Calculated properties

1. LaZn3As3 (space group Pnma): r2SCAN nearest-neighbour Zn–As distance 2.46 Å, nearest-neighbour La–As distance 3.06 Å
2. tetragonal GeRb$_{2}$Se$_{4}$Zn (space group I$\bar{4}$2m, tetragonal): r²SCAN+rVV10 nearest-neighbour Ge–Se distance 2.38 Å, nearest-neighbour Zn–Se distance 2.50 Å, smallest rubidium–rubidium separation d$_{min}$ 3.29 Å
3. orthorhombic CsKPtS$_{2}$ (space group Imm2, orthorhombic): r²SCAN+rVV10 nearest-neighbour Pt–S distance 2.38 Å, nearest-neighbour K–S distance 3.35 Å, nearest-neighbour Cs–S distance 3.37 Å
4. triclinic Br$_{4}$CsFeNa (space group P$\bar{1}$, triclinic): r²SCAN+U+rVV10 nearest-neighbour Fe–Br distance 2.42 Å, nearest-neighbour Na–Br distance 2.87 Å, nearest-neighbour Cs–Br distance 3.49 Å
5. Mg2FeIrO6 (space group R3): r²SCAN+U nearest-neighbour Fe–O distance 1.94 Å, nearest-neighbour Ir–O distance 1.95 Å, nearest-neighbour Mg–O distance 2.02 Å
6. C10H10Br2O6 (space group Cc): r²SCAN+rVV10 nearest-neighbour H–O distance 0.98 Å, nearest-neighbour C–H distance 1.09 Å, nearest-neighbour C–O distance 1.21 Å, smallest carbon–carbon separation d$_{min}$ 1.35 Å, nearest-neighbour C–Br distance 1.89 Å
7. monoclinic Cl$_{8}$CuMn$_{3}$ (space group C2/m, monoclinic): r²SCAN+U+rVV10 nearest-neighbour Cu–Cl distance 2.29 Å, nearest-neighbour Mn–Cl distance 2.50 Å
8. orthorhombic Ca$_{5}$Cr$_{3}$O$_{12}$ (space group Pnma, orthorhombic): r²SCAN+U nearest-neighbour Cr–O distance 1.68 Å, nearest-neighbour Ca–O distance 2.29 Å
9. hexagonal Hf (space group P6$_{3}$/mmc, hexagonal): r2SCAN smallest hafnium–hafnium separation d$_{min}$ 3.15 Å
10. tetragonal CuIrNi$_{2}$ (space group P4/mmm, tetragonal): r2SCAN nearest-neighbour Ni–Cu distance 2.49 Å, nearest-neighbour Ni–Ir distance 2.57 Å
11. tetragonal Mg$_{4}$Pd$_{15}$Sc (space group P4/mmm, tetragonal): r2SCAN nearest-neighbour Mg–Pd distance 2.77 Å, smallest palladium–palladium separation d$_{min}$ 2.77 Å, nearest-neighbour Sc–Pd distance 2.79 Å
12. K2AtBr5 (space group P-1): r²SCAN+rVV10 smallest bromine–bromine separation d$_{min}$ 2.59 Å, nearest-neighbour At–Br distance 2.78 Å, nearest-neighbour K–Br distance 3.25 Å
13. cubic Cu$_{2}$O (space group Fd$\bar{3}$m, cubic): r2SCAN nearest-neighbour Cu–O distance 1.81 Å
14. Mg2SiTe4 (space group I-42m): r²SCAN+rVV10 nearest-neighbour Si–Te distance 2.52 Å, nearest-neighbour Mg–Te distance 2.79 Å
15. orthorhombic BaGaMg$_{2}$ (space group Cmcm, orthorhombic): r2SCAN nearest-neighbour Mg–Ga distance 2.82 Å, nearest-neighbour Ba–Ga distance 3.51 Å
16. Hf4CuAg (space group P4/mmm): r2SCAN nearest-neighbour Hf–Cu distance 2.84 Å, nearest-neighbour Hf–Ag distance 3.00 Å